## hexagonal Ti6CrSn2 (P-62m)
r2SCAN results
electrons per atom (filled shells, Ti 3d): 2.9
band centre from the Fermi level (filled shells, Ti 3d): -1.34 eV
electrons per atom (filled shells, Cr 3d): 5.2
band centre from the Fermi level (filled shells, Cr 3d): -2.05 eV
electrons per atom (filled shells, Sn 5s): 1.4
band centre from the Fermi level (filled shells, Sn 5s): -7.98 eV

## alpha-quartz-type FePO4 (P3121)
r²SCAN+U shifted to the HSE06 gap results
onset of direct absorption at 1 per μm: 4.25 eV
computed onset above band gap: 0.05 eV
onset of direct absorption at 10 per μm: 4.47 eV
direct absorption at 589 nm: 0.00 per μm
efficiency of an ideal solar cell 0.5 μm thick by direct absorption: 0.0 %

## orthorhombic BaAgZn2Ga (Imm2)
r2SCAN results
bulk modulus: 52 GPa

## Ba2MnPuS5 (Cmc21)
r²SCAN+rVV10 results
electron mass (along a): 37 m_e
electron mass (along c): 47 m_e

## monoclinic Ti3Co4As4 (Pm)
r2SCAN results
log moment slope with log volume: 3.29
hydrostatic bulk modulus: 145 GPa

## tetragonal MgIn15Sn4 (P4/mmm)
r2SCAN results
electrons per atom (filled shells, Sn 5p): 2.3
band centre from the Fermi level (filled shells, Sn 5p): -3.02 eV

## monoclinic U3Np2PuN6 (C2/m)
r2SCAN results
sizes of spin moments (with spin-orbit coupling, Np): 2.73 μB
sizes of spin moments (with spin-orbit coupling, Pu): 4.09 μB

## cubic In4SnS4 (Pa-3)
r²SCAN+rVV10 results
bulk modulus: 33 GPa

## tetragonal Nb4WIr5 (P4/mmm)
r2SCAN results
states at the Fermi level per eV per atom of its element (Nb 4d): 0.92
states at the Fermi level per eV per atom of its element (W 5d): 0.76
states at the Fermi level per eV per atom of its element (Ir 5d): 0.40

## TiAl (Pmma)
r2SCAN results
resistivity times mean free path along worst axis: 26.2 ×10⁻¹⁶ Ω m²

## monoclinic Rb2PrSmSe4 (P2/m)
r²SCAN+rVV10 results
electron density of states mass: 1.1 m_e
effective density of conduction states at 300 K: 2.7e+19 per cm³
distance to the next conduction band: 0.02 eV
hole mass: 0.75 m_e
hole density of states mass: 1.4 m_e
effective density of valence states at 300 K: 4.4e+19 per cm³

## orthorhombic LaCo5 (Imma)
r2SCAN results
formation energy: 0.04 eV per atom